formula & symmetry & case & method & remark & formation energy per atom [eV atom⁻¹] \\
\hline
Ir4As4Te3Se & R3 & - & vdW-DF-cx & doubtful: it includes the strain energy of another functional's geometry & -0.4 \\
SrLaCu$_2$Ga$_{12}$ & I4/mmm & - & AM05 & doubtful: it includes the strain energy of another functional's geometry & -0.4 \\
Hf$_3$ZrCo$_4$Zn$_2$ & C2 & - & WC & doubtful: it includes the strain energy of another functional's geometry & -0.4 \\
NaHgPS$_4$ & I$\bar{4}$ & - & DFT-LDA & doubtful: it includes the strain energy of another functional's geometry & -0.5 \\
CsNaPtAs$_2$ & Cmcm & - & AM05 & doubtful: it includes the strain energy of another functional's geometry & -0.5 \\
Cd$_2$Ge$_2$P$_3$As & C2 & - & PET-OMat-S+D3(BJ) (machine-learned potential) & - & -0.1 \\
LaBi$_2$Sb$_2$ & Cmcm & - & r²SCAN-L & doubtful: it includes the strain energy of another functional's geometry & -0.5 \\
Rb2SrSnTe4 & I-42m & - & BLYP & doubtful: it includes the strain energy of another functional's geometry & -1.0 \\
Ta$_8$BP$_3$ & P422 & - & PET-MAD-S 1.6 (machine-learned potential) & - & -0.7 \\
HfTiTa$_2$Pt$_2$S$_{12}$ & P1 & - & BEEF-vdW & doubtful: it includes the strain energy of another functional's geometry & -0.9 \\
Ta4NiPt3Si4 & P-43m & - & r²SCAN & - & -0.4 \\
Nb$_2$MnFe$_2$Al & Cmcm & - & optB88-vdW & doubtful: it includes the strain energy of another functional's geometry & -0.3 \\
NaIrS$_2$ & P$\bar{3}$m1 & - & SCAN & doubtful: it includes the strain energy of another functional's geometry & -0.9 \\
CuAlSeTe & Cc & - & PBEsol+D3(BJ) & doubtful: it includes the strain energy of another functional's geometry & -0.3 \\
Mg$_3$CdHg$_4$Se$_8$ & C2 & - & DFT-LDA & doubtful: it includes the strain energy of another functional's geometry & -0.6 \\
Mg2Pd & I4/mcm & - & DFT-LDA & doubtful: it includes the strain energy of another functional's geometry & -0.5 \\
Sr$_2$CaAg$_3$ & P$\bar{3}$m1 & - & GGA-PBEsol & - & -0.2 \\
Bi$_2$Sb$_2$S$_3$Te$_3$ & Pm & freestanding sheet, 1 layer & r²SCAN+D3(BJ)+SOC & - & -0.2 \\
Zr3SnO8 & P-43m & - & r²SCAN & - & -3.3 \\
Sb$_3$AsP$_{12}$ & R3m & - & HSE06+D3(BJ) & doubtful: it includes the strain energy of another functional's geometry & 0.2 \\
Ta$_3$W$_4$ & I4/mmm & - & HSE & doubtful: it includes the strain energy of another functional's geometry & -0.1 \\
Co6HfZrTiSi6 & Fmm2 & - & SevenNet-0 (machine-learned potential) & - & -0.8 \\
Co$_5$Pd$_2$Ni & R3m & - & PET-OMat-S (machine-learned potential) & - & 0.1 \\
Nb$_2$Te & C2/m & - & HSE & doubtful: it includes the strain energy of another functional's geometry & -0.4 \\
Ba$_4$Zn$_3$F$_{14}$ & P$\bar{6}$2m & - & DFT-LDA & doubtful: it includes the strain energy of another functional's geometry & -3.5 \\
ZrTiVN$_4$ & Cmc2$_1$ & - & PET-OMat-S (machine-learned potential) & - & -1.3 \\
RuGeSi & P4/nmm & - & BLYP & - & -0.1 \\
Nb3Ru & Immm & - & HSE & doubtful: it includes the strain energy of another functional's geometry & -0.3 \\
V3WB8 & P6/mmm & - & MACE-MPA-0 (machine-learned potential) & - & -0.6 \\
Ti$_3$ZnN & P6$_3$/mmc & - & DFT-LDA & doubtful: it includes the strain energy of another functional's geometry & -1.0 \\
PtAu$_3$ & R$\bar{3}$m & - & r²SCAN+SOC & doubtful: it includes the strain energy of another functional's geometry & 0.0 \\
In$_3$Al$_3$As$_2$Sb$_4$ & Cm & - & MACE-MPA-0 (machine-learned potential) & - & -0.2 \\